Calculated properties

We ran r²SCAN on FeOsTe4 in P2/m and found that its average Bader charge of Fe is 0.28 e, its average Bader charge of Os is -0.18 e and its average Bader charge of Te is -0.03 e.

When vanadium monosulfide in Cmcm is calculated with r²SCAN, the average Bader charge of V is 1.30 e and the average Bader charge of S is -1.30 e.

We ran r²SCAN on Au2Ba4Pd in C2/m and found that its average Bader charge of Ba is 1.08 e, its average Bader charge of Pd is -1.54 e and its average Bader charge of Au is -1.39 e.

We ran r²SCAN on Cr3Na2Se4Te2 in C2/m and found that its average Bader charge of Na is 0.85 e, its average Bader charge of Cr is 1.18 e, its average Bader charge of Te is -0.72 e and its average Bader charge of Se is -0.95 e.

When copper(II) orthovanadate in P2_1/c is calculated with r²SCAN, the average Bader charge of Cu is 1.28 e, the average Bader charge of V is 2.26 e and the average Bader charge of O is -1.04 e.

When CuZn(SO4)2 in P21/c is calculated with r²SCAN+U, the average Bader charge of Cu is 1.37 e, the average Bader charge of Zn is 1.50 e, the average Bader charge of S is 4.10 e and the average Bader charge of O is -1.38 e.

We ran r²SCAN+rVV10 on Cl4I2Rb2Tc in I4/mmm and found that its average Bader charge of Rb is 0.87 e, its average Bader charge of Tc is 1.50 e, its average Bader charge of I is -0.40 e and its average Bader charge of Cl is -0.61 e.

We ran r²SCAN+U on NpO6Pb2Zn in P2_1/c and found that its average Bader charge of Pb is 1.42 e, its average Bader charge of Zn is 1.41 e, its average Bader charge of Np is 2.75 e and its average Bader charge of O is -1.16 e.

When C4H11AuBIN2 in P-1 is calculated with r²SCAN+rVV10, the average Bader charge of N is -1.46 e, the average Bader charge of H is -0.06 e, the average Bader charge of Au is 0.16 e, the average Bader charge of B is 2.05 e, the average Bader charge of C is 0.43 e and the average Bader charge of I is -0.33 e.

When C12H13Fe2NO6S2 in P-1 is calculated with r²SCAN+rVV10, the average Bader charge of N is -1.08 e, the average Bader charge of H is 0.03 e, the average Bader charge of Fe is 0.79 e, the average Bader charge of C is 0.57 e, the average Bader charge of O is -1.20 e and the average Bader charge of S is -0.27 e.

When europium(II) hydride in Pnma is calculated with r²SCAN, the average Bader charge of Eu is 1.41 e and the average Bader charge of H is -0.71 e.

When Ti6Ni16Si7 in Fm-3m is calculated with r²SCAN, the average Bader charge of Ti is 1.42 e, the average Bader charge of Ni is -0.66 e and the average Bader charge of Si is 0.28 e.

We ran r²SCAN on MgZr in Pmmn and found that its average Bader charge of Mg is 0.71 e and its average Bader charge of Zr is -0.71 e.

When Ir2SnTi in I4/mmm is calculated with r²SCAN, the average Bader charge of Ir is -1.13 e, the average Bader charge of Ti is 1.54 e and the average Bader charge of Sn is 0.72 e.

When FeGe2Zr3 in Pnma is calculated with r²SCAN, the average Bader charge of Zr is 1.33 e, the average Bader charge of Fe is -0.79 e and the average Bader charge of Ge is -1.61 e.

When Co3IrPt4 in Pmma is calculated with r²SCAN, the average Bader charge of Co is 0.63 e, the average Bader charge of Ir is -0.08 e and the average Bader charge of Pt is -0.45 e.

We ran r²SCAN on Li2P2Ra in I4/mmm and found that its average Bader charge of Li is 0.86 e, its average Bader charge of Ra is 1.33 e and its average Bader charge of P is -1.52 e.

When dichromium phosphide in P-62m is calculated with r²SCAN, the average Bader charge of Cr is 0.75 e and the average Bader charge of P is -1.50 e.

When Ag6AuPt2 in C2/m is calculated with r²SCAN, the average Bader charge of Pt is -0.41 e, the average Bader charge of Ag is 0.16 e and the average Bader charge of Au is -0.17 e.

We ran r²SCAN+rVV10 on Br4KSc in C2/c and found that its average Bader charge of K is 0.86 e, its average Bader charge of Sc is 1.92 e and its average Bader charge of Br is -0.70 e.

When VO(SO4)·6H2O in P-1 is calculated with r²SCAN+U+rVV10, the average Bader charge of V is 2.19 e, the average Bader charge of H is 0.65 e, the average Bader charge of S is 4.08 e and the average Bader charge of O is -1.28 e.

We ran r²SCAN on Au2MnAl in Fm-3m and found that its average Bader charge of Au is -1.36 e, its average Bader charge of Mn is 0.97 e and its average Bader charge of Al is 1.75 e.

We ran r²SCAN on In4Mg3Ni2 in C2/m and found that its average Bader charge of Mg is 1.48 e, its average Bader charge of Ni is -0.90 e and its average Bader charge of In is -0.66 e.

We ran r²SCAN on beta-calcium metaphosphate and found that its average Bader charge of Ca is 1.70 e, its average Bader charge of P is 3.89 e and its average Bader charge of O is -1.58 e.